{"formula": "magnesium zirconium titanium oxide (Mg2ZrTiO6)", "sg": "No. 123", "xc": "SevenNet-l3i5 (machine-learned potential)", "bulk elastic modulus [GPa]": 169}
{"formula": "niobium arsenide (NbAs)", "sg": "No. 109", "case": "(001) in-plane biaxial strain of +2.4%", "xc": "CHGNet 0.3.0 (machine-learned potential)", "E(ε) − E(0) [meV atom⁻¹]": 7.431, "mean in-plane stress σ_∥ (positive = tensile) [GPa]": 2.576}
{"formula": "Au-Cu-Sn compound AuCuSn2", "sg": "No. 146", "case": "biaxially strained by +2% in the (0001) plane, cell otherwise fixed", "xc": "PET-OMAD-S (machine-learned potential)", "E(ε) − E(0) [meV atom⁻¹]": 8.900, "mean in-plane stress σ_∥ (positive = tensile) [GPa]": 3.336}
{"formula": "Hf-Co-Ga compound HfCoGa5", "sg": "No. 123", "case": "(001) in-plane biaxial strain of +1%", "xc": "PBE", "out-of-plane strain normal to (001) [%]": -0.709}